DFT results

Q: What does LAK on r2SCAN geometries give for an O atom (bonded to 2 In and 1 Ga; 2.78 Å from the defect) at interstitial H (charge +1; as a hydroxyl; nearest metals In at 2.6 Å, In at 2.6 Å, In at 3.0 Å, In at 3.1 Å and In at 3.2 Å) in amorphous In-Ga-Zn-O (In:Ga:Zn = 10:1:1) (remark: such values missed their lab check; a learned potential made the glass; includes a lasting rearrangement of the glass)?
A: The ¹⁷O QCC (C_Q) is 4.32 MHz.

Q: What does LAK on r2SCAN geometries give for an O atom (bonded to 3 In and 1 Zn at 2.06 to 2.33 Å) in amorphous In-Ga-Zn-O (In:Ga:Zn = 4:1:1) (defect-free, quenched sample 2) (remark: such values missed their lab check; a learned potential made the glass)?
A: The ¹⁷O QCC (C_Q) is 2.28 MHz.